First-principles data

- CaTa3ON5 (P1): HSE06 energy of formation -1.45 eV/atom
- LuAuO2 (R-3m): r2SCAN bulk modulus 134 GPa
- Ru9Pd7As48 (R-3): r2SCAN, Reuss's bound at 300 K Reuss bulk modulus at 300 K by r2SCAN 117.3 GPa
- NiMn4O5 (I4/m): r2SCAN+U bulk modulus 169 GPa
- Zr2CN (Fd-3m): r2SCAN redness a* less yellowness b* 28
- alpha-Zr(11-21) slab (P63/mmc): r2SCAN+D4 surface energy 1.91 J/m2; vs experimental value: Zr (α (hcp), P63/mmc): mean surface energy = 1.9 J/m²
- SrPb4Te5 (I4/m), (100) surface: r2SCAN+rVV10 surface energy 0.44 J/m2
- Zn4GeAs2S3 (I-4m2): r2SCAN bulk modulus 75 GPa